Calculated properties

RPBE gives the exchange of a host Ru atom with a neighboring Ru vacancy in Ru₂Si (space group Pnma, no. 62) (2.69 Å hop, Δr = (-0.5, 0, -0.08) in fractional coordinates, from the Ru 4c site (NN Si, 2.45 Å) to a symmetry-equivalent site) (remark: not checked against measurements) a saddle-point energy relative to the initial state of 1.84 eV. r2SCAN gives the hop of a single Sb impurity into an adjacent Nb vacancy in niobium metal (space group Im3̄m, no. 229) (migration path of 2.86 Å, initial-to-final site vector (0.5, 0.5, 0.5) in crystal coordinates) (remark: not checked against measurements) a saddle-point energy relative to the initial state of 0.88 eV. PBEsol predicts that the hop of a single Zn impurity into an adjacent Al vacancy in aluminum (space group Fm3̄m, no. 225) (migration path of 2.83 Å, initial-to-final site vector (0, 0.5, 0.5) in crystal coordinates) (remark: not checked against measurements) has a saddle-point energy relative to the initial state of 0.38 eV. r2SCAN predicts that the jump of one host Si atom into a neighboring Si vacancy in ZrSi (space group Cmcm) (3.77 Å jump with fractional vector -1, 0, 0) (remark: not checked against measurements) has a saddle-point energy relative to the initial state of 3.83 eV. RPBE gives the exchange of a host Pd atom with a neighboring Pd vacancy in palladium monosilicide (space group Pnma, no. 62) (migration path of 2.88 Å, initial-to-final site vector (-0.5, 0, 0.12) in crystal coordinates) (remark: not checked against measurements) a saddle-point energy relative to the initial state of 2.02 eV. r2SCAN predicts that the jump of one solute Si atom into a neighboring Mo vacancy in Mo (space group Im-3m) (2.73 Å jump with fractional vector 0.5, 0.5, 0.5) (remark: not checked against measurements) has a saddle-point energy relative to the initial state of 0.52 eV. r2SCAN gives the jump of one solute In atom into a neighboring Ag vacancy in Ag (space group Fm-3m) (2.9 Å jump with fractional vector 0, 0.5, 0.5) (remark: not checked against measurements) a saddle-point energy relative to the initial state of 0.42 eV. PBEsol gives the hop of a single Ga impurity into an adjacent Au vacancy in gold (space group Fm3̄m, no. 225) (migration path of 2.92 Å, initial-to-final site vector (0, 0.5, 0.5) in crystal coordinates) (remark: not checked against measurements) a saddle-point energy relative to the initial state of 0.20 eV. r2SCAN gives the jump of one host Si atom into a neighboring Si vacancy in IrSi (space group Pnma) (3.27 Å jump with fractional vector 0, -1, 0) (remark: not checked against measurements; the crystal distorts easily, so it may depend on the cell; may depend on the cell's size; the jump passes through an intermediate minimum) a saddle-point energy relative to the initial state of 1.40 eV. PBEsol gives the exchange of a host Al atom with a neighboring Al vacancy in Al₃Ni (space group Pnma, no. 62) (2.73 Å hop between symmetry-equivalent 8d Al sites, vector (0.16, 0.11, 0.5) in fractional coordinates) (remark: not checked against measurements) a saddle-point energy relative to the initial state of 0.33 eV. RPBE gives the hop of a single Ga impurity into an adjacent Cu vacancy in copper (space group Fm3̄m, no. 225) (migration path of 2.53 Å, initial-to-final site vector (0, 0.5, 0.5) in crystal coordinates) (remark: not checked against measurements) a saddle-point energy relative to the initial state of 0.44 eV. PBEsol predicts that the hop of a single Cr impurity into an adjacent Ir vacancy in iridium (space group Fm3̄m, no. 225) (migration path of 2.72 Å, initial-to-final site vector (0, 0.5, 0.5) in crystal coordinates) (remark: not checked against measurements) has a saddle-point energy relative to the initial state of 1.96 eV. PBEsol predicts that the jump of one host Pt atom into a neighboring Pt vacancy in PtSi (space group Pnma) (2.87 Å jump with fractional vector -0.5, 0, 0.12) (remark: not checked against measurements; the crystal distorts easily, so it may depend on the cell) has a saddle-point energy relative to the initial state of 2.24 eV. PBEsol predicts that the exchange of a host Al atom with a neighboring Al vacancy in AuAl (space group P2₁/m, no. 11) (Al(2e, NN Au at 2.61 Å) → equivalent site, 2.99 Å hop, fractional displacement (0.16, -0.5, 0.36), cell angle β = 92°) (remark: not checked against measurements) has a saddle-point energy relative to the initial state of 0.65 eV. PBEsol predicts that the jump of one host Ca atom into a neighboring Ca vacancy in CaSi2 (space group R-3m) (3.87 Å jump with fractional vector 0, 1, 0) (remark: not checked against measurements) has a saddle-point energy relative to the initial state of 1.14 eV. r2SCAN gives the hop of a single Mg impurity into an adjacent Ru vacancy in ruthenium metal (space group P6₃/mmc, no. 194) (migration path of 2.7 Å, initial-to-final site vector (1, 1, 0) in crystal coordinates) (remark: not checked against measurements) a saddle-point energy relative to the initial state of 0.76 eV. r2SCAN gives the exchange of a host Al atom with a neighboring Al vacancy in Cu₃Al (space group Pmmn, no. 59) (initial and final sites 4.19 Å apart, fractional Δr = (-1, 0, 0), lattice parameter a smaller than b) (remark: not checked against measurements) a saddle-point energy relative to the initial state of 4.03 eV. PBEsol predicts that the hop of a single Ti impurity into an adjacent W vacancy in tungsten (space group Im3̄m, no. 229) (migration path of 2.74 Å, initial-to-final site vector (0.5, 0.5, 0.5) in crystal coordinates) (remark: not checked against measurements) has a saddle-point energy relative to the initial state of 1.32 eV. RPBE predicts that the exchange of a host Ca atom with a neighboring Ca vacancy in calcium monosilicide (space group Cmcm, no. 63) (migration path of 3.83 Å, initial-to-final site vector (-0.5, -0.22, -0.5) in crystal coordinates) (remark: not checked against measurements) has a saddle-point energy relative to the initial state of 1.15 eV. PBEsol predicts that the jump of one host Co atom into a neighboring Co vacancy in CoSi2 (space group Fm-3m) (3.76 Å jump with fractional vector 0, 0.5, 0.5) (remark: not checked against measurements; the jump passes through an intermediate minimum) has a saddle-point energy relative to the initial state of 2.71 eV. PBEsol gives the exchange of a host Al atom with a neighboring Al vacancy in Al₃Y (space group P6₃/mmc, no. 194) (migration path of 3.56 Å, initial-to-final site vector (0.57, 0.57, 0) in crystal coordinates) (remark: not checked against measurements) a saddle-point energy relative to the initial state of 1.85 eV. RPBE gives the jump of one solute Co atom into a neighboring Rh vacancy in Rh (space group Fm-3m) (2.69 Å jump with fractional vector 0, 0.5, 0.5) (remark: not checked against measurements) a saddle-point energy relative to the initial state of 1.18 eV. r2SCAN predicts that the exchange of a host Pt atom with a neighboring Pt vacancy in PtAl (space group P2₁3, no. 198) (migration path of 3.02 Å, initial-to-final site vector (0.19, -0.31, 0.5) in crystal coordinates) (remark: not checked against measurements) has a saddle-point energy relative to the initial state of 2.38 eV. r2SCAN gives the exchange of a host Y atom with a neighboring Y vacancy in Al₂Y (space group Fd3̄m, no. 227) (migration path of 3.4 Å, initial-to-final site vector (-0.25, 0.25, 0.25) in crystal coordinates) (remark: not checked against measurements) a saddle-point energy relative to the initial state of 0.67 eV. r2SCAN predicts that the exchange of a host Al atom with a neighboring Al vacancy in Al₅Mo (space group R3̄c, no. 167) (Al(12c) → Al(18e), jump distance 2.76 Å, fractional jump vector (0.32, 0.33, -0.09)) (remark: not checked against measurements) has a saddle-point energy relative to the initial state of 0.96 eV and a saddle-point energy relative to the final state of the forward jump of 0.75 eV. RPBE gives the exchange of a host Al atom with a neighboring Al vacancy in Ni₂Al₃ (space group P3̄m1, no. 164) (2.88 Å hop of Al from Wyckoff position 1a to Wyckoff position 2d, jump vector (0.33, 0.67, -0.35) in fractional coordinates) (remark: not checked against measurements) a saddle-point energy relative to the initial state of 0.81 eV and a saddle-point energy relative to the final state of the forward jump of 0.91 eV. RPBE gives the jump of one host Pd atom into a neighboring Pd vacancy in Pd2Si (space group P-62m) (2.85 Å jump with fractional vector 0.26, 0.39, 0.5, from the 3f Pd site to the 3g Pd site) (remark: not checked against measurements; the crystal distorts easily, so it may depend on the cell; may depend on the cell's size; another atom leaves its site on the way) a saddle-point energy relative to the initial state of 0.78 eV and a saddle-point energy relative to the final state of the forward jump of 0.76 eV. RPBE gives the jump of one host Si atom into a neighboring Si vacancy in YSi (space group Cmcm) (2.5 Å jump with fractional vector 0, -0.15, -0.5) (remark: not checked against measurements; not relaxed in its magnetic state) a saddle-point energy relative to the initial state of 0.81 eV. r2SCAN predicts that the jump of one host Al atom into a neighboring Al vacancy in Pt2Al3 (space group P-3m1) (3.04 Å jump with fractional vector 0.33, 0.67, -0.35, from the 1a Al site to the 2d Al site) (remark: not checked against measurements) has a saddle-point energy relative to the initial state of 0.86 eV and a saddle-point energy relative to the final state of the forward jump of 1.29 eV. r2SCAN gives the exchange of a host Ti atom with a neighboring Ti vacancy in titanium aluminide (space group P4/mmm, no. 123) (migration path of 2.81 Å, initial-to-final site vector (1, 0, 0) in crystal coordinates) (remark: not checked against measurements; not relaxed in its magnetic state) a saddle-point energy relative to the initial state of 1.37 eV. r2SCAN gives the exchange of a host Ti atom with a neighboring Ti vacancy in titanium disilicide (space group Cmcm, no. 63) (migration path of 3.53 Å, initial-to-final site vector (1, 0, 0) in crystal coordinates) (remark: not checked against measurements) a saddle-point energy relative to the initial state of 5.55 eV. PBEsol gives the exchange of a host Si atom with a neighboring Si vacancy in zirconium disilicide (space group Cmcm, no. 63) (3.48 Å hop, Δr = (-0.5, 0.2, 0) in fractional coordinates, Si 4c site (NN Si, 2.39 Å) → Si 4c site (NN Si, 2.60 Å)) (remark: not checked against measurements) a saddle-point energy relative to the initial state of 1.18 eV and a saddle-point energy relative to the final state of the forward jump of 1.60 eV.